3-layer stack of H-MoTe2 in AbA BcB CaC stacking, site order: bottom to top, uppercase = anion by r²SCAN+rVV10 -> lattice constant set equal to that of the freestanding monolayer 3.536 Å
Mo (Im-3m), (411) surface, unreconstructed, vicinal to (211) by DFT-PBEsol (remark: not checked against measurements) -> vacuum work function 3.91 eV [observed: Mo (bcc, Im-3m): work function 4.3 eV (polycrystal)]
aqueous half-reaction [AsO3(OH)]²⁻ + 2 H⁺ + 2 e⁻ ⇌ [AsO2(OH)]²⁻ + H2O by ωB97M-V/C-PCM//B3LYP-D4 with no outer waters (remark: the same calculation in ωB97M-V/SMD missed its lab check) -> standard potential E° vs. SHE 0.03 V
cubic indium oxide, Mo(In)–C(O) pair, charge +1, C1 symmetry, local vibrational mode: the only one, mainly a stretch of Mo-C by DFT-r2SCAN (remark: its lab check passed, but had no case like this) -> ω_harm 995 1/cm, harmonic LVM frequency (defect carbon as ¹³C instead of ¹²C) 960 1/cm